Simulation summary

Within DFT (r2SCAN), NiAg6 (R-3m) is found to have a D(E) averaged from about 0.2 eV below to about 0.2 eV above E_F of 0.363 states/eV per atom.
Within TM, Ta6WMo (I4/mmm, #139) is found to have a D(E) averaged from about 0.2 eV below to about 0.2 eV above E_F of 1.108 states/eV per atom.
Nb5Ni (P4/mmm, #123) was studied in rSCAN, where its D(E) averaged from about 0.2 eV below to about 0.2 eV above E_F equals 1.149 states/eV per atom.
Co5Ge2Si3 (P2/m, #10) was studied in DFT-PBEsol, where its D(E) averaged from about 0.2 eV below to about 0.2 eV above E_F equals 0.587 states/eV per atom, its spin polarization ratio near the Fermi energy equals -13.20 % and its largest on-site spin moment equals 0.467 μB.
Mo4HfSiN2 (P-6m2, #187) was studied in vdW-DF3-opt2, where its D(E) averaged from about 0.2 eV below to about 0.2 eV above E_F equals 0.781 states/eV per atom.
NiAu2Sn4 (R-3m, #166) was studied in optPBE-vdW, where its D(E) averaged from about 0.2 eV below to about 0.2 eV above E_F equals 0.456 states/eV per atom.
RhPdAs (P4/nmm, #129) (+0.8% strain applied along the [100] axis) was studied in DFT (LDA), where its D(E) averaged from about 0.2 eV below to about 0.2 eV above E_F equals 0.143 states/eV per atom, its strain-induced change in total energy equals 0.434 meV/atom and its uniaxial stress (tension positive) equals 1.189 GPa.
Within DFT (r2SCAN), Ta3Cr2Mo4 (P-3m1, #164) (remark: doubtful) is found to have a D(E) averaged from about 0.2 eV below to about 0.2 eV above E_F of 0.559 states/eV per atom.